Calculated properties

CsCl-type RuSi(110) slab with one Ni-for-Ru substitution 0.2 Å below its Ru/Si-terminated surface by rev-vdW-DF2 (remark: this method missed its lab check on pure metals) → substitution energy (Ni taken from ferromagnetic solid Ni, Ru returned to solid Ru) 0.27 eV, segregation energy (from the like site 4.2 Å deep, negative if this site is favored) -0.73 eV
substitutional rhenium on an titanium site in a-TiN, arithmetic mean over sites by PBEsol on r²SCAN geometries (remark: not checked against measurements; a learned potential made the glass) → substitution energy (against bulk Re and bulk Ti) 3.29 eV
P_Ti defect at a depth of 1.3 Å in Si-terminated C49-TiSi2(021), axes a < c < b, P relaxes off the site by BEEF-vdW on rescaled rev-vdW-DF2 geometries (remark: the same calculation in rev-vdW-DF2 missed its lab check on pure metals; the real surface would probably be partly covered by its own adatoms; metastable, as the impurity lies lower away from the site) → substitution energy (P taken from gaseous PH3 minus 3/2 H2, Ti returned to solid Ti) 2.26 eV
one C atom filling a single Co vacancy 3.8 Å beneath the Si-terminated (111) facet of CoSi2 by BEEF-vdW on rescaled rev-vdW-DF2 geometries (remark: the same calculation in rev-vdW-DF2 missed its lab check on pure metals; the thin clean slab is slightly more stable with its upper planes slid) → substitution energy (C taken from gaseous CH4 minus 2 H2, Co returned to ferromagnetic solid Co) 4.34 eV
substitutional Ru at a site 1.4 Å below the Mo(100) surface by BEEF-vdW on rescaled rev-vdW-DF2 geometries (remark: the same calculation in rev-vdW-DF2 missed its lab check on pure metals) → substitution energy (Ru taken from solid Ru, Mo returned to solid Mo) 0.52 eV, segregation energy (from the like site 4.6 Å deep, negative if this site is favored) 0.13 eV
substitutional nickel impurity on a host site 2.2 Å below the stepped (211) face of rhodium by r²SCAN+rVV10 on rescaled rev-vdW-DF2 geometries (remark: the same calculation in rev-vdW-DF2 missed its lab check on pure metals; the slab may have a lower magnetic state) → substitution energy (Ni taken from ferromagnetic solid Ni, Rh returned to solid Rh) 0.11 eV, segregation energy (from the like site 4.5 Å deep, negative if this site is favored) -0.18 eV
O in place of one Al atom 4.2 Å below the Al/Ni-terminated NiAl(110) surface, O relaxes off the site by r²SCAN+rVV10 on rescaled rev-vdW-DF2 geometries (remark: the same calculation in rev-vdW-DF2 missed its lab check on pure metals) → substitution energy (O taken from gaseous H2O minus H2, Al returned to solid Al) 3.76 eV
substitutional W (Si site, 1.4 Å deep) in Si-terminated RhSi(011) (MnP prototype), shortest axis b, longest axis c by BEEF-vdW on rescaled rev-vdW-DF2 geometries (remark: the same calculation in rev-vdW-DF2 missed its lab check on pure metals; a whole plane shifted sideways, so it may depend on the slab's size) → substitution energy (W taken from solid W, Si returned to solid Si) 3.27 eV
Sn substituting for one Si atom at a depth of 3.0 Å in Si-terminated NiSi2(111) by BEEF-vdW on rescaled rev-vdW-DF2 geometries (remark: the same calculation in rev-vdW-DF2 missed its lab check on pure metals) → substitution energy (Sn taken from solid α-Sn, Si returned to solid Si) 1.21 eV, segregation energy (from the like site 4.6 Å deep, negative if this site is favored) -0.05 eV
one O atom in Ti(0001) (substitutional site, top surface layer), O displaced from the lattice site after relaxation by r²SCAN+rVV10 on rescaled rev-vdW-DF2 geometries (remark: the same calculation in rev-vdW-DF2 missed its lab check on pure metals; magnetic, but relaxed without spin; metastable, as the impurity lies lower away from the site) → substitution energy (O taken from gaseous H2O minus H2, Ti returned to solid Ti) -2.68 eV, segregation energy (from the like site 4.5 Å deep, negative if this site is favored) -1.27 eV
substitutional Ta at a site 4.4 Å below the W(110) surface by r²SCAN+rVV10 on rescaled rev-vdW-DF2 geometries (remark: the same calculation in rev-vdW-DF2 missed its lab check on pure metals) → substitution energy (Ta taken from solid Ta, W returned to solid W) -0.53 eV
Co/Si-terminated CoSi(100) with one Co atom 0.9 Å below the surface replaced by Al, Al displaced from the lattice site after relaxation by rev-vdW-DF2 (remark: this method missed its lab check on pure metals; the clean slab may be magnetic) → substitution energy (Al taken from solid Al, Co returned to ferromagnetic solid Co) 0.66 eV